TiCsTeSe (Cc) by HSE → shear modulus (Hill average) 5.01 GPa, Young's modulus (Hill average) 13.12 GPa, largest spin moment on one atom 0.906 μB, energy of mixing from CsTiTe2 and CsTiSe2 in the C2/c structure 2.564 meV/atom, Poisson's ratio (Hill average) 0.311, longitudinal speed of sound in a polycrystal 2.137 km/s